First-principles data

We ran rev-vdW-DF2//r2SCAN+rVV10 on SiMe3(NMe2) adsorbed on bare α-Al2O3(1-102) (molecular adsorbate, areal density 0.82 nm⁻²) (remark: not checked against measurements) and found that its adsorption energy, negative when adsorption is favourable is -1.54 eV.

We ran optB88-vdW//rev-vdW-DF2 on Ru(CH3)Cp(CO)2 adsorbed on Ru(0001) precovered with 10.1 O per nm² (1.59 nm² cell) (remark: the same calculation in rev-vdW-DF2 missed its lab check on clean surfaces) and found that its surface binding energy of the adsorbate, E_b (negative if bound) is -1.20 eV.

We ran r2SCAN+rVV10//rev-vdW-DF2 on SiHCl3 adsorbed on Si-terminated C54-TiSi2(111) precovered with 1.7 C6H6 per nm² (1.82 nm² cell) (remark: the same calculation in rev-vdW-DF2 missed its lab check on clean surfaces; an adsorbed state may be short-lived) and found that its surface binding energy of the adsorbate, E_b (negative if bound) is -0.48 eV.

When Mo(acac)3 on Mo(110) with 24.0 preadsorbed B atoms per nm² (1.75 nm² cell, acac: acetylacetonate) is calculated with r2SCAN+rVV10//rev-vdW-DF2 (remark: the same calculation in rev-vdW-DF2 missed its lab check on clean surfaces; the search may have missed a lower arrangement of the layer), the surface binding energy of the adsorbate, E_b (negative if bound) is -1.91 eV.

We ran optB88-vdW//rev-vdW-DF2 on CH3CHCH2 adsorbed on Si-terminated IrSi(011) (axes b < a < c) with 5.1 Cl per nm² adsorbed beforehand (A = 1.57 nm²) (remark: the same calculation in rev-vdW-DF2 missed its lab check on clean surfaces) and found that its surface binding energy of the adsorbate, E_b (negative if bound) is -0.51 eV and its E_ads − E_ads(clean surface), positive if weaker is 0.59 eV.

We ran r2SCAN+rVV10 on SiH(NMe2)3 adsorbed on hydroxylated wurtzite ZnO(0001), with 5.6 bridging OH per nm² (molecular adsorbate, areal density 0.92 nm⁻²) (remark: not checked against measurements; the slab has an unscreened polarization field; a bond of the surface opens) and found that its adsorption energy, negative when adsorption is favourable is -1.77 eV.

When adsorbed TaI5 on Si-terminated TaSi2(10-12) carrying 7.9 pre-adsorbed Cl per nm² (A = 1.53 nm²) is calculated with rev-vdW-DF2 (remark: this method missed its lab check on clean surfaces; the surface itself rearranges; the layer rearranges into a lower form than its reference; an adsorbed state may be short-lived; may include a further rebuilding of the surface), the surface binding energy of the adsorbate, E_b (negative if bound) is -0.58 eV.

When PH3 adsorption on the bare tetragonal-phase SrTiO3(001) slab, SrO termination (molecular adsorbate, areal density 0.83 nm⁻²) is calculated with HSE06-D3//r2SCAN+rVV10 (remark: not checked against measurements; the real surface's reconstruction is left out), the adsorption energy, negative when adsorption is favourable is -0.53 eV.

When Al(C2H5)2(MeCp) adsorbed on Al-terminated D023-ZrAl3(110) is calculated with r2SCAN+rVV10//rev-vdW-DF2 (remark: the same calculation in rev-vdW-DF2 missed its lab check; some starts fell apart, so it may be short-lived), the surface binding energy of the adsorbate, E_b (negative if bound) is -1.22 eV and the formation energy, ΔE_form, using solid Al, CH4 gas and H2 gas as references is 9.02 eV.

When SiMe3Cl adsorbed on bare anatase TiO2(001) (molecular adsorbate, areal density 0.78 nm⁻²) is calculated with RPBE-D3//r2SCAN+rVV10 (remark: not checked against measurements; the real surface's reconstruction is left out; the surface is metastable, as it has a lower form; at best metastable, as a reacted form is lower in r2SCAN+rVV10), the adsorption energy, negative when adsorption is favourable is -0.65 eV.

We ran optB88-vdW//rev-vdW-DF2 on Ir(hfac)(CO)2 adsorbed on Ir(111) precovered with 7.4 Si per nm² (1.61 nm² cell, hfac: hexafluoroacetylacetonate) (remark: the same calculation in rev-vdW-DF2 missed its lab check on clean surfaces; the surface itself rearranges) and found that its surface binding energy of the adsorbate, E_b (negative if bound) is -3.48 eV and its E_ads − E_ads(clean surface), positive if weaker is -0.64 eV.

We ran r2SCAN+rVV10//rev-vdW-DF2 on NO adsorbed on Cl-precovered Rh(111) with 6.0 Cl atoms per nm² (A = 1.01 nm²) (remark: the same calculation in rev-vdW-DF2 missed its lab check on clean surfaces; the slab's lower magnetic state isn't used) and found that its surface binding energy of the adsorbate, E_b (negative if bound) is -2.34 eV and its E_ads − E_ads(clean surface), positive if weaker is 0.42 eV.

We ran rev-vdW-DF2 on adsorbed RuCl4 on Al-terminated RuAl(100) carrying 5.6 pre-adsorbed Cl per nm² (A = 1.07 nm²) (remark: this method missed its lab check on clean surfaces; the search may have missed a lower arrangement of the layer) and found that its surface binding energy of the adsorbate, E_b (negative if bound) is -4.91 eV and its E_ads − E_ads(clean surface), positive if weaker is 1.92 eV.

When NiCl2 on the Ni/Si-terminated (111) surface of NiSi at an initial Cl coverage of 6.9 atoms nm⁻² (A = 1.16 nm²) is calculated with r2SCAN+rVV10//rev-vdW-DF2 (remark: the same calculation in rev-vdW-DF2 missed its lab check on clean surfaces; the layer rearranges into a higher form than its reference, and a lower one may exist), the surface binding energy of the adsorbate, E_b (negative if bound) is -2.32 eV.

When SiF4 on Pt(111) is calculated with RPBE//rev-vdW-DF2 (remark: the same calculation in rev-vdW-DF2 missed its lab check), the surface binding energy of the adsorbate, E_b (negative if bound) is 0.13 eV and the E_form (ref. HF(g), SiH4(g), H2(g)) is -4.51 eV.

When Ni(iPr-dad)2 adsorbed on Al-terminated NiAl(100) (iPr-dad: 1,4-diisopropyl-1,4-diazabutadiene) is calculated with optB88-vdW//rev-vdW-DF2 (remark: the same calculation in rev-vdW-DF2 missed its lab check), the surface binding energy of the adsorbate, E_b (negative if bound) is -2.91 eV and the formation energy referenced to solid Ni and gas-phase CH4, NH3 and H2 is 12.50 eV.